First-principles data

We ran rMS-RPBEl on a neutral missing molybdenum atom in C4HfMoTa2 in I-4m2 (relative to the pure elements, supercell of 32 atoms) (remark: doubtful: it includes the strain energy of another functional's geometry) and found that its E_form is 2.91 eV.
We ran r2SCAN meta-GGA on a neutral missing gallium atom (site 1 of 2) in AlGa2N3 in Cc (relative to the pure elements, supercell of 36 atoms) and found that its E_form is 7.48 eV.
We ran DFT (PBEsol) on a neutral missing oxygen atom (next to 2 Al) in AlCa2O4 in I4/mmm (relative to the pure elements, supercell of 35 atoms) and found that its E_form is -0.24 eV.
When a neutral C interstitial in Pt2NiAgCu8 in P2/m (24-atom cell, from the pure elements) is calculated with r2SCAN meta-GGA, the E_form is 1.32 eV.
When a neutral missing vanadium atom in CMoV in P3m1 (relative to the pure elements, supercell of 27 atoms) is calculated with DFT-LDA (remark: doubtful: it includes the strain energy of another functional's geometry), the E_form is 4.67 eV.
When neutral scandium on the lanthanum site in LaMg6Sc in P4/mmm (relative to the pure elements, supercell of 32 atoms) is calculated with vdW-DF-cx (remark: doubtful: it includes the strain energy of another functional's geometry), the E_form is 0.42 eV.
We ran r2SCAN meta-GGA on a neutral nitrogen interstitial defect in Al6Cu3Sr2 in P31m (relative to the pure elements, supercell of 33 atoms) and found that its E_form is -1.24 eV.
We ran MACE-MPA-0 (machine-learned potential) on neutral zinc on the zirconium site (next to 3 Sc, 12 Zn and 1 Zr) in ScZn8Zr3 in P3m1 (relative to the pure elements, supercell of 36 atoms) and found that its E_form is 0.28 eV.
When a neutral missing aluminum atom in Al4SrY in F-43m (relative to the pure elements, supercell of 24 atoms) is calculated with r2SCAN meta-GGA, the E_form is 1.74 eV.
We ran DFT-LDA on a neutral missing tantalum atom in LaN2OTa in Pmc21 (relative to the pure elements, supercell of 40 atoms) (remark: doubtful: it includes the strain energy of another functional's geometry) and found that its E_form is 13.69 eV.
We ran MS1 on a neutral missing cadmium atom in cubic cadmium peroxide in Pa-3 (supercell of 24 atoms, under cadmium-rich conditions) (remark: doubtful: it includes the strain energy of another functional's geometry) and found that its E_form is 3.57 eV.
When neutral carbon on the nitrogen site in C3N2NbTi4 in R-3m (relative to the pure elements, supercell of 40 atoms) is calculated with PET-OMat-S (machine-learned potential), the E_form is 1.77 eV.
We ran r2SCAN meta-GGA on a neutral hydrogen interstitial defect in lutetium trifluoride in Pm-3m (supercell of 32 atoms, under lutetium-rich conditions) and found that its E_form is 2.24 eV.
When neutral gallium on the aluminum site in ordered In0.2Ga0.4Al0.4N in Imm2 (relative to the pure elements, supercell of 30 atoms) is calculated with MACE-MPA-0 (machine-learned potential), the E_form is 1.89 eV.
We ran HSE06 hybrid DFT on a neutral Sn vacancy in Au3InGaSn in P21/m (24-atom cell, from the pure elements) (remark: doubtful: it includes the strain energy of another functional's geometry) and found that its E_form is 0.86 eV.
We ran rev-vdW-DF2 on a neutral missing selenium atom (site 4 of 5) in Se5TaTeZr2 in P1 (relative to the pure elements, supercell of 36 atoms) (remark: doubtful: it includes the strain energy of another functional's geometry) and found that its E_form is 2.88 eV.
When neutral antimony on the indium site (site 1 of 3) in Al3In3P5Sb in Cm (relative to the pure elements, supercell of 36 atoms) is calculated with DFT-LDA (remark: doubtful: it includes the strain energy of another functional's geometry), the E_form is 1.60 eV.
When a neutral hydrogen interstitial defect in Chevrel-phase KMo6S8 (relative to the pure elements, supercell of 30 atoms) is calculated with MS0 (remark: doubtful: it includes the strain energy of another functional's geometry), the E_form is 0.01 eV.
We ran PET-OMat-S (machine-learned potential) on a neutral missing rhodium atom (5-fold site) in MgRh6Si4 in P-6m2 (relative to the pure elements, supercell of 33 atoms) and found that its E_form is 2.14 eV.
We ran DFT (PBEsol) on a neutral O interstitial in ScNbCo4 in F-43m (24-atom cell, from the pure elements) and found that its E_form is -1.71 eV.
When a neutral Sc-on-Zn antisite (site 1 of 2) in Sc4Zn3Al in R-3m (32-atom cell, from the pure elements) is calculated with HSE06 hybrid DFT (remark: doubtful: it includes the strain energy of another functional's geometry), the E_form is 2.04 eV.
When a neutral missing lanthanum atom (12-fold site) in Ag2La5Sb in I4/mcm (relative to the pure elements, supercell of 32 atoms) is calculated with HSE06 hybrid DFT (remark: doubtful: it includes the strain energy of another functional's geometry), the E_form is 1.27 eV.
We ran DFT (PBEsol) on a neutral missing oxygen atom (4-fold site) in bismuth sodium titanate in P4mm (relative to the pure elements, supercell of 30 atoms) and found that its E_form is 4.31 eV.
When a neutral missing palladium atom (site 1 of 5) in Pd14SnTi in P4/mmm (relative to the pure elements, supercell of 32 atoms) is calculated with optPBE-vdW (remark: doubtful: it includes the strain energy of another functional's geometry), the E_form is 1.20 eV.
When a neutral Rh-on-Nb antisite in NbRh2Zn in I4/mmm (32-atom cell, from the pure elements) is calculated with PET-MAD-S 1.6 (machine-learned potential) (remark: doubtful: it relaxed to a cell whose proportions differ from the given one's by over 8%), the E_form is 1.65 eV.
We ran r2SCAN meta-GGA on neutral gallium on the arsenic site (site 4 of 4) in ordered Ga0.75Al0.25As in P21 (relative to the pure elements, supercell of 64 atoms) and found that its E_form is 1.55 eV.
When a neutral Mg vacancy (8-fold site) in Mg4Sc5Au in P4/mmm (40-atom cell, from the pure elements) is calculated with SOGGA (remark: doubtful: it includes the strain energy of another functional's geometry), the E_form is 2.01 eV.
We ran PET-OMat-S (machine-learned potential) on a neutral Cu vacancy in ScCu2O4 in I41/a (28-atom cell, from the pure elements) and found that its E_form is 1.97 eV.
We ran HSE06 hybrid DFT on a neutral Se vacancy (next to 3 Cd and 1 Hg) in Cd4HgS2Se3 in Cm (30-atom cell, from the pure elements) (remark: doubtful: it includes the strain energy of another functional's geometry) and found that its E_form is 2.33 eV.
We ran r2SCAN meta-GGA on a neutral strontium self-interstitial in AuGa4Ge3Sr2 in P-4m2 (relative to the pure elements, supercell of 40 atoms) (remark: doubtful) and found that its E_form is 1.84 eV.
When a neutral germanium self-interstitial in AsGeLa2Ni2 in P-6m2 (relative to the pure elements, supercell of 24 atoms) is calculated with HSE06 hybrid DFT (remark: doubtful: it includes the strain energy of another functional's geometry), the E_form is 0.11 eV.
We ran optB86b-vdW on neutral germanium on the manganese site (next to 3 Al, 2 Ge and 7 Mn) in AlGeMn4 in Pmc21 (relative to the pure elements, supercell of 24 atoms) (remark: doubtful: it includes the strain energy of another functional's geometry) and found that its E_form is -0.29 eV.